PET-OMAD-S+D3(BJ) (machine-learned potential) gives GaBNAs (P-6m2, No. 187) (remark: doubtful: it relaxed to a cell whose proportions differ from the given one's by over 8%) a formation energy of 0.18 eV per atom.

BLYP predicts that Sr2AuO2Br (R-3m) (remark: doubtful) has a hole mass (harmonic mean over directions) of 6.938 m_e.

DFT (r2SCAN) predicts that Hg6CdS7 (R3m, No. 160) has a formation energy of -0.31 eV per atom.

SevenNet-0 (machine-learned potential) gives CaSWO6 (P3, No. 143) a volume of 14.4 Å³ per atom.

hybrid DFT (HSE06) gives SnSi3 (R3m, No. 160) (+0.8% biaxial strain in the (0001) plane) a theoretical smallest direct gap of 0.882 eV.

Stillinger-Weber (force field) predicts that Cd4Zn3S5Te2 (R3m) (+1% biaxial strain in the (0001) plane) (remark: without LO-TO splitting) has a highest zone-center phonon frequency of 426 cm⁻¹.

hybrid DFT (HSE06) gives PtGeSi (P4/nmm, No. 129) a theoretical band gap of 0.00 eV.

DFT-PBEsol gives WNbTaSi6 (Fmm2, No. 42) (remark: without LO-TO splitting) a highest zone-center phonon frequency of 385 cm⁻¹.

DFT-PBEsol predicts that La4SeS3F4 (Fmm2, No. 42) has a static dielectric constant of 18.7.

PET-OMAD-S (machine-learned potential) gives GaAuMg2Sr (I4mm, No. 107) a lowest optical phonon at the zone centre (negative if imaginary) of 76.96 cm⁻¹.

PET-MAD-S 1.6 (machine-learned potential) gives Al2In2AsSb3 (R3m, No. 160) a lowest optical phonon at the zone centre (negative if imaginary) of 30.71 cm⁻¹, a mean lattice thermal conductivity at 300 K of 12.08 W/(m K), a lattice thermal conductivity across the c axis at 300 K of 14.21 W/(m K), a lattice thermal conductivity along the c axis at 300 K of 7.820 W/(m K) and a mean lattice thermal conductivity at 300 K with a single isotope of each element of 12.16 W/(m K).

DFT-PBEsol gives Ag2Ir4CdMg5 (I4/mmm, No. 139) a density of states within about 0.4 eV of the Fermi level of 0.394 states/eV per atom, a highest zone-centre vibration of the computed cell of 342.4 cm⁻¹ and an energy of mixing from Mg3Ir2Ag and Cd3Ir2Ag in the P4/mmm structure of 12.71 meV/atom.